Computed values

At the r2SCAN level, an O atom (neighbours Zn at 1.90 Å (which has 3 O), Zn at 2.00 Å (4 O), In at 2.17 Å (5 O); 2.03 Å from the defect) at an O vacancy (charge +2; the missing O was bonded to 1 In and 3 Zn; nearest metals Zn at 2.2 Å, In at 2.2 Å, Zn at 2.4 Å, Zn at 2.5 Å and Zn at 3.3 Å) in amorphous InGaZnO4 (a-InGaZnO4) (remark: not checked against measurements; a learned potential made the glass; without the cell's charged background, about 0.2 eV higher per unit of positive charge; with the core hole its sign may differ) shows an initial-state O 1s core-level binding energy shift relative to the O average in the defect-free film of 0.54 eV and an O 1s binding energy shift in the initial-state approximation, relative to the same atom without the defect of 1.21 eV.